HSE12s run on hexagonal KCuTe (P6₃/mmc), (112̄0) face, 11.0 Å thick film finished: EA = 2.33 eV
optB88-vdW run on cubic V₃Ru (Fm3̄m) finished: average DOS within approximately ±0.4 eV of the Fermi level = 0.701 states/eV per atom